Simulation summary

When MoN<sub>2</sub>Ti (space group P6<sub>3</sub>/mmc, hexagonal) is calculated with PBEsol, the average DOS within approximately ±0.4 eV of the Fermi level is 0.541 states/eV per atom.
We ran revPBE on Co8Sb3As (space group P4mm) (no spin) (remark: doubtful) and found that its average DOS within approximately ±0.4 eV of the Fermi level is 1.460 states/eV per atom.
When S<sub>2</sub>Se<sub>5</sub>TeTi<sub>3</sub>W (space group P3m1, trigonal) (sheared by +4.5% between the [1-100] and [0001] axes) is calculated with LDA, the average DOS within approximately ±0.4 eV of the Fermi level is 0.450 states/eV per atom.
When HfSi<sub>4</sub>Ti<sub>3</sub> (space group Pm, monoclinic) (Pm ordering, 30% unlike pairs) is calculated with PBEsol, the average DOS within approximately ±0.4 eV of the Fermi level is 0.377 states/eV per atom.
When SnMoSe4 (space group P-3m1) is calculated with r2SCAN+rVV10, the average DOS within approximately ±0.4 eV of the Fermi level is 0.229 states/eV per atom.
When Chevrel-phase Mo6InSe8 (space group R-3) (+1% biaxial strain in the (0001) plane) is calculated with GFN1-xTB (tight binding), the average DOS within approximately ±0.4 eV of the Fermi level is 0.775 states/eV per atom, the energy relative to the unstrained structure is 2.224 meV/atom and the average in-plane stress (tensile positive) is 1.287 GPa.
When CGe<sub>3</sub>Si<sub>2</sub>Sn<sub>2</sub> (space group Cmm2, orthorhombic) is calculated with r2SCAN, the average DOS within approximately ±0.4 eV of the Fermi level is 0.032 states/eV per atom.
We ran PBE on C<sub>2</sub>SiTa (space group P3m1, trigonal) (+1.5% [0001] uniaxial strain) and found that its average DOS within approximately ±0.4 eV of the Fermi level is 0.366 states/eV per atom, its energy relative to the unstrained structure is 2.702 meV/atom and its uniaxial stress (tension positive) is 4.664 GPa.
When AlAsGaN (space group Pc, monoclinic) (at the lattice parameters of AlGaNP) is calculated with PBE, the average DOS within approximately ±0.4 eV of the Fermi level is 0.137 states/eV per atom.
When Nb<sub>5</sub>O<sub>12</sub> (space group C2, monoclinic) ((100) in-plane biaxial strain of -0.8%) is calculated with PBE (remark: doubtful: the average over energy may be far from the value at the Fermi level itself, and can even change the other way), the average DOS within approximately ±0.4 eV of the Fermi level is 0.263 states/eV per atom.
We ran RPBE on C<sub>2</sub>HfNb (space group Pmmn, orthorhombic) and found that its average DOS within approximately ±0.4 eV of the Fermi level is 0.298 states/eV per atom.
When CGe<sub>5</sub>Pb<sub>2</sub>Si<sub>4</sub> (space group P3m1, trigonal) (under an applied pressure of 1.5 GPa) is calculated with rVV10, the average DOS within approximately ±0.4 eV of the Fermi level is 0.360 states/eV per atom.
When Pt<sub>2</sub>Re<sub>2</sub>SeTe<sub>7</sub> (space group P3m1, trigonal) is calculated with LAK, the average DOS within approximately ±0.4 eV of the Fermi level is 0.529 states/eV per atom.
When B13Si2 (space group R-3m) is calculated with PBE, the average DOS within approximately ±0.4 eV of the Fermi level is 0.134 states/eV per atom, the VRH shear modulus G is 113.7 GPa, the polycrystalline Young's modulus (Hill) is 273.1 GPa, the c<sub>11</sub> is 380.6 GPa, the c<sub>12</sub> is 120.5 GPa and the c<sub>13</sub> is 27.64 GPa.
When AsPTe<sub>4</sub>Zr<sub>5</sub> (space group R3m, rhombohedral) (+2% (0001) biaxial strain, out-of-plane dimension fixed) is calculated with PBE+D3(BJ), the average DOS within approximately ±0.4 eV of the Fermi level is 0.365 states/eV per atom, the energy relative to the unstrained structure is 9.483 meV/atom and the average in-plane stress (tensile positive) is 3.153 GPa.
We ran PBEsol on In2Al4N5P (space group P3m1) (+1% biaxial strain in the (0001) plane) and found that its average DOS within approximately ±0.4 eV of the Fermi level is 0.041 states/eV per atom, its energy relative to the unstrained structure is 2.091 meV/atom and its average in-plane stress (tensile positive) is 2.542 GPa.
When HfO<sub>4</sub>W (space group Pc, monoclinic) (+2% [001] uniaxial strain) is calculated with PW91, the average DOS within approximately ±0.4 eV of the Fermi level is 0.351 states/eV per atom.
When Cr<sub>3</sub>MoO<sub>8</sub> (space group P2/m, monoclinic) (uniaxially strained by -2.4% along [001], zero transverse strain) is calculated with PBE, the average DOS within approximately ±0.4 eV of the Fermi level is 0.318 states/eV per atom, the spin polarization P close to the Fermi level is 63.26 % and the largest atomic spin magnetic moment is 2.474 Bohr magnetons.
When CrGeMnP (space group Cm, monoclinic) (uniaxially strained by -3% along [100], zero transverse strain) is calculated with PBEsol (remark: doubtful), the average DOS within approximately ±0.4 eV of the Fermi level is 0.747 states/eV per atom, the largest atomic spin magnetic moment is 1.333 Bohr magnetons, the energy relative to the unstrained structure is 8.988 meV/atom and the uniaxial stress (tension positive) is -7.749 GPa.
We ran r2SCAN on Sb (space group Pm-3m, cubic) (remark: doubtful) and found that its average DOS within approximately ±0.4 eV of the Fermi level is 0.472 states/eV per atom.
When NbTa (space group P4/nmm, tetragonal) (P4/nmm ordering, 25% unlike pairs) is calculated with RPBE, the average DOS within approximately ±0.4 eV of the Fermi level is 1.365 states/eV per atom.
When GeSi<sub>7</sub>Ti<sub>8</sub> (space group P2/m, monoclinic) (uniaxially strained by +2.4% along [100], zero transverse strain) is calculated with AM05, the average DOS within approximately ±0.4 eV of the Fermi level is 0.654 states/eV per atom.
We ran PBEsol on C<sub>2</sub>HfTa (space group P-6, hexagonal) (at the lattice parameters of TaNbC<sub>2</sub>) and found that its average DOS within approximately ±0.4 eV of the Fermi level is 0.489 states/eV per atom.
When Si<sub>9</sub>Sn<sub>7</sub> (space group P3m1, trigonal) is calculated with r2SCAN, the average DOS within approximately ±0.4 eV of the Fermi level is 0.245 states/eV per atom.
When TiV2NbSi8 (space group Pmm2) (+2% biaxial strain in the (001) plane, other dimensions held) is calculated with PBE, the average DOS within approximately ±0.4 eV of the Fermi level is 0.577 states/eV per atom, the energy relative to the unstrained structure is 12.89 meV/atom and the average in-plane stress (tensile positive) is 7.110 GPa.
When MoSe<sub>4</sub>SnTe<sub>4</sub>W<sub>2</sub> (space group Cm, monoclinic) (+2% (100) biaxial strain, out-of-plane dimension fixed) is calculated with rev-vdW-DF2, the average DOS within approximately ±0.4 eV of the Fermi level is 0.254 states/eV per atom, the energy relative to the unstrained structure is 8.212 meV/atom and the average in-plane stress (tensile positive) is 2.638 GPa.
When Ti4CoNi3Si4 (space group Pm) is calculated with MS2, the average DOS within approximately ±0.4 eV of the Fermi level is 0.545 states/eV per atom.
We ran r2SCAN+D3(BJ) on Mo<sub>3</sub>NbS<sub>8</sub> (space group Imm2, orthorhombic) ((010) in-plane biaxial strain of +2.4%) (remark: doubtful) and found that its average DOS within approximately ±0.4 eV of the Fermi level is 0.220 states/eV per atom.
We ran PBE on Al<sub>6</sub>OZr<sub>10</sub> (space group P-31m, trigonal) and found that its average DOS within approximately ±0.4 eV of the Fermi level is 0.869 states/eV per atom.
We ran PBE on NbWTa2Se8 (space group P3m1) (at 6 GPa) (remark: doubtful) and found that its average DOS within approximately ±0.4 eV of the Fermi level is 0.516 states/eV per atom.
We ran PBE on C<sub>6</sub>NbTa<sub>4</sub>Ti (space group Cm, monoclinic) and found that its average DOS within approximately ±0.4 eV of the Fermi level is 0.322 states/eV per atom.
We ran LDA on fcc Co (remark: doubtful) and found that its average DOS within approximately ±0.4 eV of the Fermi level is 2.271 states/eV per atom.